outward diffusive transport of hydrogen at the aluminum termination of θ-CuAl2(001) (H areal density 1.4 nm⁻², from the energetically preferred site 2.15–4.3 Å below the surface to that in the top 2.15 Å) was studied in rev-vdW-DF2 (remark: not checked against measurements; a site at another depth inside the film is more stable; only for the fall into a nearer minimum, so the whole way out may be far slower), where its kinetic prefactor (300 °C) equals 1.1e+13 s⁻¹.